First-principles data

Within LC-ωPBE-D3(BJ)/SMD//B3LYP-D4, the aqueous cleavage of the Si-O bond of SiF3-OSi(OH)2F (a cluster model of SiO2) by HF with H3O⁺ (3 further explicit waters, etchant at 1 mol/L, its parts already together, associative path) (remark: this method missed its lab check) is found to have an overall free-energy barrier ΔG‡ (25 °C, largest climb from the reactants or any earlier minimum) of 48.6 kJ mol⁻¹ and a log10 k (Eyring, per bond, k in s⁻¹, 25 °C, 1 M preassociated etchant) of 4.3. gaseous CrOCl (name: chlorooxochromium) was studied in ωB97M-V//ωB97X-D3(BJ) (remark: not checked against measurements), where its vertical first electron affinity equals 1.69 eV, its AEA equals 1.95 eV and its vertical photodetachment energy of the anion equals 2.18 eV. The etch step (*N)SiF3 + HCl(g) → *NH + SiClF3(g) (HCl breaking the last Si-N back bond; once the site has reacted with 2 HF) on amorphous Si3N4 with 4.3 NH2 and 4.3 NH per nm² (at the Si that starts bonded to F at 1.58, F at 1.58, F at 1.58 and N at 1.67 Å, whose 1.67 Å bond breaks, 1.16 nm² cell) was studied in RPBE//r²SCAN+rVV10 (remark: r2SCAN+rVV10 missed its lab check on barriers; its edge-sharing tetrahedra may be unusually reactive; one patch of a glass that a learned potential made; one site of one small amorphous model; the surface is metastable, as it has a lower form), where its barrier height ΔE‡ above the adsorbed pre-reaction complex equals 0.74 eV, its ΔE‡ measured from the separated reactants equals 0.78 eV, its transition-state energy relative to the adsorbed products equals 0.61 eV and its overall Ea (max. rise from any state to a later one, incl. desorption) equals 0.87 eV. an isolated pair of neutral P and In atoms (lowest electronic state found, relative to the separate atoms) was studied in scalar-relativistic MP2 (remark: not checked against measurements), where its V(r = 0.6 Å) equals 796.0 eV, its V(r = 0.7 Å) equals 487.1 eV, its V(r = 0.8 Å) equals 292.7 eV, its V(r = 0.9 Å) equals 177.6 eV, its V(r = 1 Å) equals 110.7 eV and its V(r = 1.1 Å) equals 70.85 eV. Within RPBE on r²SCAN geometries, Co diffusion via vacancies in hexagonal niobium diboride (NbB2) (P6/mmm, hexagonal) (replacing niobium, with a niobium-site vacancy as its partner) (remark: not checked against measurements; an upper bound; a lower path may be missing; activation energies built on it missed their lab check) is found to have a migration energy in the (001) plane of 4.60 eV, an upper bound on the 3D migration barrier of 6.58 eV and a highest saddle-point energy for solute jumps, relative to the most stable solute–vacancy pair of 1.24 eV. Within PBEsol (partly with r²SCAN force constants) + T-matrix and Boltzmann transport, the Ni interstitial (Ni_{i}) in zinc-blende aluminum antimonide (charge-neutral) (remark: the same calculation in r2SCAN missed its lab check) is found to have a defect concentration for a 10% reduction in lattice thermal conductivity at 300 K of 9.7e+18 per cm³ and a defect concentration for a 50% reduction in lattice thermal conductivity at 300 K of 1.4e+20 per cm³. Within PBE0-D3(BJ), the gas-phase reaction Ti(NHMe)(OMe)3 → TiH(OMe)3 + HN=CH2 (remark: not checked against measurements) is found to have a 298 K reaction enthalpy of 205.7 kJ mol⁻¹ and a ΔS(298 K, 1 bar) for the reaction of 146 J/(mol K). Within scalar-relativistic r²SCAN, a pair of neutral Kr and In atoms in vacuum (Φ = V/VC, with VC the bare-nucleus Coulomb repulsion, lowest electronic state found) (remark: not checked against measurements) is found to have a V(r)/[Z₁Z₂e²/(4πε₀r)] at a separation of 1.3 Å of 0.00326, a V(r)/[Z₁Z₂e²/(4πε₀r)] at a separation of 1.4 Å of 0.00243, a V(r)/[Z₁Z₂e²/(4πε₀r)] at a separation of 1.5 Å of 0.00182, a V(r)/[Z₁Z₂e²/(4πε₀r)] at a separation of 1.6 Å of 0.00136, a V(r)/[Z₁Z₂e²/(4πε₀r)] at a separation of 1.8 Å of 0.000760 and a V(r)/[Z₁Z₂e²/(4πε₀r)] at a separation of 2 Å of 0.000425. Gd-doped wurtzite Al0.67Sc0.33N with Gd on 16.7% of cation sites (σ = 0, single SQS configuration, Al24Sc16Gd8N48) was studied in r²SCAN+rVV10, where its V per cation equals 25.36 Å^3, its c-to-a ratio equals 1.488 and its mean wurtzite internal parameter u equals 0.4048. The Fe interstitial (Fe_{i}) in wurtzite aluminum nitride (P6_3mc, hexagonal) (+1 charge state with 3 unpaired e⁻) was studied in PBEsol (partly with r²SCAN force constants) + T-matrix (remark: not checked against measurements; the defect's scattering is probably a little low; a weak resonance can come from the cell's size; leaves out scattering by the defect's spin or reorientation), where its frequency of resonant phonon scattering equals 4.6 THz. Within rev-vdW-DF2, WH2Cp2 adsorbed on W(110) (remark: some starts fell apart, so it may be short-lived) is found to have a zero-point energy change on adsorption (ΔZPE) of -0.15 eV, a net Bader charge of the adsorbate of -1.32 e, an adsorption-induced work function change at a coverage of one adsorbate per 1.78 nm² of -1.00 eV and a highest harmonic vibrational frequency of the adsorbate of 3155 cm-1. An In atom (bonded to 5 O at 2.00 to 2.27 Å) in low-density a-InGaZnO4 (ρ = 4.75 g/cm³) (quenched sample no. 5, free of defects) was studied in r2SCAN (remark: such values missed their lab check, which had only other elements; a learned potential made the glass), where its C_Q (e²qQ/h) of ¹¹⁵In equals -317 MHz and its ηQ equals 0.06. Within ωB97M(2)//PBE0-D3(BJ), the gas-phase reaction WO(OEt)4 → WO(OEt)3 + OEt (remark: not checked against measurements) is found to have a bond strength as the dissociation enthalpy at T = 298 K of 373.7 kJ mol⁻¹. a free-standing (001) film of 6 cation layers cut from tetragonal (P42/nmc) ZrO2 (indexed on a 3.6 × 3.6 × 5.2 Å cell, in-plane lattice relaxed, with areas as cut, bare) was studied in r²SCAN+rVV10 (remark: not checked against measurements; the film left that phase as it relaxed, and what it became depends on the search), where its mean interplanar spacing of cation planes 1 and 2 over both film surfaces, indexed from each surface inwards equals 2.474 Å, its mean interplanar spacing of cation planes 2 and 3 over both film surfaces, indexed from each surface inwards equals 2.753 Å and its mean interplanar spacing of cation planes 3 and 4 over both film surfaces, indexed from each surface inwards equals 2.463 Å. Within HISS, one added water molecule (whole or as two hydroxyls) in amorphous In-Zn oxide (In:Zn = 1:3) (averaged over void-adjacent sites) (remark: a learned potential made the glass; not checked against measurements, and a related check on crystals missed; the sites that gave a value needn't be typical) is found to have a ΔE(molecule → 2 OH) of -0.47 eV. A Sn atom occupying an In lattice site (SnIn) in ZB indium(III) phosphide (optimal growth conditions for doping, Sn at 0 eV and In at -0.58 eV on a chemical-potential scale where the pure elements are 0) was studied in r²SCAN+rVV10 with HSE06 band edges + a hydrogenic model with r²SCAN's band mass (remark: not checked against measurements), where its formation energy at the VBM for charge state 0 equals 0.62 eV. Within ωB97M-V/C-PCM//B3LYP-D4, the aqueous Ge–H oxidation reaction between CH3C(O)OOH and the Ge(GeH3)2(OH)-H cluster model of Ge (single-step oxidation in 1 M etchant, 3 extra water molecules treated explicitly) (remark: this method missed its lab check; probably too high, as this functional overestimates saddles with a long O-O bond) is found to have a ΔGTS vs. isolated reactants (Ge–O + H–O formation, Ge–H + O–O scission, T = 25 °C) of 123.9 kJ mol⁻¹. one added water molecule (whole or as two hydroxyls) in amorphous In-Ga-Zn oxide (In:Ga:Zn = 4:2:3) (at a site beside a void where it rests at charge 0 as two hydroxyls, with O bonded to In at 2.19 Å, In at 2.19 Å, Ga at 2.29 Å, and O bonded to In at 2.13 Å, In at 2.16 Å, Fermi level at the conduction band minimum, against water vapour) was studied in HISS (remark: a learned potential made the glass; not checked against measurements, and a related check on crystals missed; without dispersion; one site in one model), where its defect formation energy, q = 0 equals -0.54 eV. Within harmonic transition-state theory on RPBE//rev-vdW-DF2, the reaction Al(C2H5)F2* → AlF2* + C2H5* on Al/Ni-terminated NiAl(110) is found to have a log10 of the forward rate coefficient in s⁻¹ at 200 °C of 3.3, a log10 of the forward rate coefficient in s⁻¹ at 300 °C of 4.9, a log10 of the forward rate coefficient in s⁻¹ at 400 °C of 6.1, a log10 of the reverse rate coefficient in s⁻¹ per surface site at 300 °C, for unit coverages of the reacting species of 9.8 and a reactive sticking coefficient at 300 °C (log10) of -5.1. a TiO2/SnO2 superlattice (rutile phase, (101) stacking) (alternating 2 and 1 cation planes, zero stress) was studied in LDA (remark: not checked against measurements; the rutile cell can't hold a distortion that may lower it), where its total energy referenced to 0.667 rutile-phase TiO2 plus 0.333 rutile-phase SnO2 equals 79.8 meV per formula unit. Within rev-vdW-DF2//r²SCAN+rVV10, the reaction MoOCl4 → MoOCl3* + Cl* on native copper oxide modeled as Cu2O(100) with 5.6 bridging OH nm⁻² (1.43 nm² supercell) (remark: r2SCAN+rVV10 missed its lab check on barriers; a spin crossing wasn't calculated; an electron probably moves on adsorption) is found to have a barrier height measured from the adsorbed state of 0.54 eV. a pair of neutral Tc and Ru atoms in vacuum (lowest state found, classical two-body scattering using the repulsive portion of V(R), COM collision energy) was studied in scalar-relativistic LDA (remark: not checked against measurements), where its diffusion cross-section Q⁽¹⁾ at E = 100 eV equals 4.33 Å², its diffusion cross-section Q⁽¹⁾ at E = 300 eV equals 2.96 Å², its diffusion cross-section Q⁽¹⁾ at E = 1000 eV equals 1.77 Å² and its diffusion cross-section Q⁽¹⁾ at E = 3000 eV equals 0.952 Å². Within PBEsol, wurtzite GaN with Y on 8.33% of the cation sites ((0001) film at 0% biaxial strain, one quasi-random Ga44Y4N48 cell) (remark: not checked against measurements) is found to have a longitudinal sound velocity v33^D of 7.36 km/s. Within r²SCAN+rVV10, the reaction Ru(chd)(CO)3 → Ru(chd)(CO)2* + CO* (Ru(chd)(CO)3 = tricarbonyl(1,3-cyclohexadiene)ruthenium) at a full inhibitor layer of butanethiol (bound by BuSH → C4H9S* + ½ H2; 5.6 per nm²) on clean TiN(100) (1.78 nm² supercell) (remark: not checked against measurements; from a constrained structure, not a true saddle; its electronic state is in doubt; the reference layer relaxed to a lower form) is found to have a barrier height measured from the adsorbed state of 6.83 eV. the transition state for diffusion of N into the Si-terminated MnP-type RhSi(011) surface (axes b < a < c, 1.3 N atoms/nm², between its most stable site on the surface and that up to 2.15 Å deep) was studied in rev-vdW-DF2, where its maximum host-atom displacement equals 0.48 Å and its lattice distortion energy of the host equals 1.57 eV. Within r²SCAN+rVV10, adsorbed H atom on amorphous Ta2O5 (4.7 OH/nm²) (at an adsorbate coverage of 0.79 per square nanometre) (remark: one small patch, and a learned potential made the glass; the surface is metastable, as it has a lower form) is found to have a deformation energy of the surface of 0.73 eV, an interaction energy of adsorbate and substrate frozen in their adsorbed geometries of -2.37 eV, a non-local van der Waals contribution to the adsorption energy of -0.05 eV, a ΔE_ZPE on adsorption of 0.30 eV and a highest harmonic wavenumber of the adsorbate of 3620 cm-1. One Ar atom in non-crystalline Al3O3N (in the bottleneck ring (5 Al, 1 N, 4 O) of one supercell, centered 0.71 Å from the nearest atom of the undistorted network, nearest contact 2.36 Å (Ar–Al)) was studied in rev-vdW-DF2 on r²SCAN+rVV10 geometries (remark: not checked against measurements; a learned potential made the glass; bonds of the glass change; one of the path's saddles is unconfirmed, so the barrier may be too low), where its gas permeation barrier, taken as the maximum insertion energy along the easiest path through the glass with respect to the free gas equals 5.48 eV and its overall diffusion barrier along the optimal minimum-energy path (MEP) through the glass, referenced to the lowest-energy site equals 3.41 eV. Within rev-vdW-DF2 on r²SCAN+rVV10 geometries, the reaction Si-N + CH3OH → Si-OCH3 + H-N of one molecule with one Si-N bond in amorphous hydrogenated silicon carbonitride (a-SiCN:H) containing 39 at.% hydrogen (Si36N22C28H54 model) (one site chosen for a low TS, d(Si–N) = 1.77 Å, neighbors: 2 N + 2 C (attacked Si), 1 H + 2 Si (leaving N), angles to the bond at N = 116°, 118°) (remark: the same calculation in r2SCAN+rVV10 missed its lab check on reaction energies; the glass is a bond-switching model; the attacked bond doesn't fully break) is found to have an energy of reaction from the separated gas molecule and glass, negative when energetically favored of -0.67 eV. the gas-phase dissociative electron attachment e⁻ + TeCl(NHMe) → TeCl + NHMe⁻ was studied in CCSD(T)//ωB97X-D3(BJ) (remark: not checked against measurements), where its thermochemical onset at 0 K equals 1.78 eV. cyclo[CH2CH2CH2CH2CH2CH2] adsorbed on Mo/N-terminated β-Mo2N(001) was studied in detailed balance with unit sticking on r²SCAN+rVV10//rev-vdW-DF2 (remark: the same calculation in rev-vdW-DF2 missed its lab check on binding energies), where its log10(k_des/s⁻¹) at 200 °C equals 6.8, its log10(k_des/s⁻¹) at 300 °C equals 8.3 and its log10(k_des/s⁻¹) at 400 °C equals 9.2. Within r²SCAN molecular dynamics, a PKA on the Si sublattice of cubic silicon (Si) (Fd-3m, cubic) ([-0.33 -0.95 -1] recoil in a 144-atom cell at 0 K, 4-fold Si coordination, launched 49° from the vector to a bonded neighbour, initial line of flight passing 0.9 Å from the Si atom 3.7 Å ahead) is found to have a highest kinetic energy reached by any atom except the primary knock-on atom after a recoil of 6.91 eV of 2.2 eV, a highest kinetic energy reached by any atom except the primary knock-on atom after a recoil of 8.29 eV of 2.4 eV, a highest kinetic energy reached by any atom except the primary knock-on atom after a recoil of 9.95 eV of 3.3 eV, a highest kinetic energy reached by any atom except the primary knock-on atom after a recoil of 10.9 eV of 4.3 eV and a highest kinetic energy reached by any atom except the primary knock-on atom after a recoil of 11.9 eV of 1.0 eV. An O atom (bonded to 2 In and 2 Zn; 2.74 Å from the defect) at an O vacancy holding one H (charge +1; as H on metal; the missing O was bonded to 1 In and 3 Zn; nearest metals Zn at 1.9 Å, Zn at 2.0 Å, Zn at 2.2 Å, In at 2.4 Å and Zn at 3.0 Å) in amorphous In-Zn oxide (In:Zn = 1:1) was studied in LAK on r²SCAN geometries (remark: such values missed their lab check; a learned potential made the glass; the sign means little, as η is near 1), where its NQCC C_Q for ¹⁷O equals 2.42 MHz.